First-principles data

Crystal, Space group, System, Functional, Remark, Result
orthorhombic LiLaVAs2, "Pmmm, no. 47", (100) in-plane biaxial strain of +3.6%, LDA, doubtful, total energy per atom referenced to zero strain 14.65 meV/atom
tetragonal RuO2 (ruthenium dioxide), "P42/mnm, no. 136", (001) in-plane biaxial strain of -2.4%, MACE-MPA-0 (machine-learned potential), -, total energy per atom referenced to zero strain 9.809 meV/atom; average in-plane stress (tensile positive) -6.382 GPa
Ga5AlP4As2, P3m1, +0.8% uniaxial strain along [11-20], GFN1-xTB (tight binding), -, total energy per atom referenced to zero strain 0.265 meV/atom; uniaxial stress σ (positive in tension) 0.493 GPa
CuInSe2, R3m, +2% uniaxial strain along [11-20], PET-OMat-S (machine-learned potential), -, total energy per atom referenced to zero strain 1.786 meV/atom; uniaxial stress σ (positive in tension) 1.142 GPa
Cd2Zn3S3Se2, R3m, -1.5% uniaxial strain along [0001], PBEsol, -, total energy per atom referenced to zero strain 1.534 meV/atom; uniaxial stress σ (positive in tension) -1.346 GPa
MgCd2Hg3Se6, P3m1, +2% uniaxial strain along [1-100], PET-OMat-S (machine-learned potential), -, total energy per atom referenced to zero strain 1.612 meV/atom; uniaxial stress σ (positive in tension) 0.866 GPa
tetradymite-type Sb2SeTe2, -, uniaxial [11-20] strain of +0.75%, SevenNet-0+D3(BJ) (machine-learned potential), -, total energy per atom referenced to zero strain 0.183 meV/atom; uniaxial stress σ (positive in tension) 0.258 GPa
cubic Y3TlZnP4, "P-43m, no. 215", (001) in-plane biaxial strain of -0.8%, PET-OMAD-S (machine-learned potential), -, total energy per atom referenced to zero strain 0.724 meV/atom; average in-plane stress (tensile positive) -0.497 GPa
tetragonal ordered Ge0.75Si0.25, "P-4m2, no. 115", shear strain of +4.5% between the [100] and [001] directions, GFN1-xTB (tight binding), -, total energy per atom referenced to zero strain 6.603 meV/atom; stress in shear 1.977 GPa
Pb2CuWO6, I4/m, +1% uniaxial strain along [001], PET-OMat-S (machine-learned potential), -, total energy per atom referenced to zero strain 0.345 meV/atom; uniaxial stress σ (positive in tension) 0.794 GPa
monoclinic MgZn2O3, "Cm, no. 8", (001) in-plane biaxial strain of +1%, PET-OMat-S (machine-learned potential), -, total energy per atom referenced to zero strain 1.558 meV/atom; average in-plane stress (tensile positive) 1.983 GPa
In2GaAlN4, P3m1, +0.5% biaxial strain in the (0001) plane, GFN1-xTB (tight binding), -, total energy per atom referenced to zero strain 0.185 meV/atom; average in-plane stress (tensile positive) 0.778 GPa
tetragonal ordered Cd0.5Hg0.5Se, "P-4m2, no. 115", (001) in-plane biaxial strain of +0.5%, PBEsol, -, total energy per atom referenced to zero strain 0.106 meV/atom; average in-plane stress (tensile positive) 0.162 GPa
L21 TiFe2Sn, -, shear strain of +3.38% between the [001] and [110] directions, PET-OMat-S+D3(BJ) (machine-learned potential), -, total energy per atom referenced to zero strain 5.718 meV/atom; stress in shear 4.088 GPa
wurtzite InAs, P63mc, -4.5% biaxial strain in the (0001) plane, PET-OMAD-S (machine-learned potential), -, total energy per atom referenced to zero strain 42.25 meV/atom; average in-plane stress (tensile positive) -5.633 GPa
rhombohedral Li2TaNbO6, "R3, no. 146", "under biaxial strain of +3% in the (0001) plane, other dimensions fixed", CHGNet 0.3.0 (machine-learned potential), -, total energy per atom referenced to zero strain 11.65 meV/atom; average in-plane stress (tensile positive) 4.827 GPa
orthorhombic ordered Sn0.75Si0.25O2, "Cmmm, no. 65", "under biaxial strain of +3% in the (100) plane, other dimensions fixed", rigid-ion Morse (force field), -, total energy per atom referenced to zero strain 31.99 meV/atom; average in-plane stress (tensile positive) 14.39 GPa
SnO (tin monoxide), -, "isolated sheet, uniaxially strained by +0.5% along a shortest lattice vector", SevenNet-l3i5 (machine-learned potential), -, total energy per atom referenced to zero strain 0.017 meV/atom; uniaxial membrane stress (negative in compression) 0.030 N/m
tetragonal ordered Sn0.75Ge0.25O2, "I-42m, no. 121", (001) in-plane biaxial strain of +1.2%, PET-MAD-S 1.6 (machine-learned potential), -, total energy per atom referenced to zero strain 4.361 meV/atom; average in-plane stress (tensile positive) 5.304 GPa
MgZnO2, P-6m2, -1.5% biaxial strain in the (10-10) plane, rigid-ion Morse (force field), -, total energy per atom referenced to zero strain 2.490 meV/atom; average in-plane stress (tensile positive) -2.470 GPa
tetragonal ordered CoGa0.5Al0.5, "P4/mmm, no. 123", (100) in-plane biaxial strain of -0.8%, PET-MAD-S 1.6 (machine-learned potential), -, total energy per atom referenced to zero strain 1.516 meV/atom; average in-plane stress (tensile positive) -2.571 GPa
orthorhombic Ga2AlAs3, "Imm2, no. 44", uniaxial [010] strain of +0.8%, PET-OMat-S (machine-learned potential), -, total energy per atom referenced to zero strain 0.465 meV/atom; uniaxial stress σ (positive in tension) 0.792 GPa
InGa2AlP4, Cm, +3% shear strain between [010] and [001], PBEsol, -, total energy per atom referenced to zero strain 2.655 meV/atom; stress in shear 1.322 GPa
Si2GeO6, C2, -1.5% uniaxial strain along [100], PET-OMAD-S (machine-learned potential), -, total energy per atom referenced to zero strain 0.564 meV/atom; uniaxial stress σ (positive in tension) -0.910 GPa